First-principles data

Compound & System & Method & Remark & Result \\
\hline
Cl-covered Ir(111) (3.9 Cl atoms per nm² on the terrace) & etch step *IrCl3 + *Cl → IrCl4(g) (the Ir is an adatom, and takes Cl from the terrace), lateral cell area of 1.02 nm² & transition-state theory on rev-vdW-DF2//r²SCAN+rVV10 & not checked against measurements; the products lie above the transition state & log10 of the rate constant of crossing the barrier in s⁻¹ (25 °C) 5.6; log10 of the rate constant of crossing the barrier in s⁻¹ (250 °C) 8.6; log10 of the rate constant of crossing the barrier in s⁻¹ (600 °C) 10.1 \\
densified a-SiO2 & one Ne atom, saddle-point configuration at one amorphous cell's Si8O8 ring bottleneck, nearest atom 2 Å from the center in the gas-free matrix, minimum penetrant–matrix distance Ne–O 2.31 Å & r²SCAN+rVV10 & the glass is a bond-switching model & Bader charge of Ne -0.03 e; largest displacement of an atom of the glass 0.48 Å; strain energy of the glass 0.19 eV \\
amorphous In-Ga-Mg-O (In:Ga:Mg = 1:1:1) & - & DFT (r2SCAN) & a learned potential made the glass; not checked against measurements & mean In-O bond length 2.179 Å; mean Ga-O bond length 1.889 Å; mean Mg-O bond length 2.083 Å; mean coordination number of In 5.41; mean coordination number of Ga 4.33; mean coordination number of Mg 4.97 \\
pair of bare Ru(0001) and, as its reference, amorphous SiO2 with 4.1 OH/nm² & initial uptake of pentakis(dimethylamido)tantalum after the inhibitor (dimethylamino)trimethylsilane (100 Pa; a layer with a one-molecule gap in each cell wherever it stays), p_precursor = 10 Pa & transition-state theory on r²SCAN+rVV10 (no better than guessing on published processes) & this method missed its lab check on sticking probabilities; first steps on ideal surfaces, not a film's selectivity; one patch of a glass that a learned potential made; the limits are for a further step that takes 1 s or no time; the slab has a lower form; this approach missed its lab check on selectivity; uptake on Ru(0001) may be too high; uptake on SiO2 may be too high & lower limit of log10 of the uptake rate on Ru(0001) over that on SiO2 (150 °C) 8.0; upper limit of log10 of the uptake rate on Ru(0001) over that on SiO2 (150 °C) 9.2 \\